Calculated properties

Formula	System	Functional	Remark	C 1s XPS peak position on a binding-energy scale zeroed at the adsorbate-free surface's vacuum level and calibrated with one measured line [eV]
(101)-oriented α-cristobalite SiO2 with a single-silanol surface concentration of 4.9 × 10¹⁴ cm⁻²	C atom (in C12H33N4Ti; bonded to 2 H, N and C; C-N 1.49 Å, C-C 1.52 Å) of reacted Ti(NEtMe)4 (turned into C12H33N4Ti (with H from the slab, on O)), coverage 0.61 per nm²	HSE06 ΔSCF on r²SCAN+rVV10 geometries	its lab check passed, but had no case like this; other products may be lower	291.39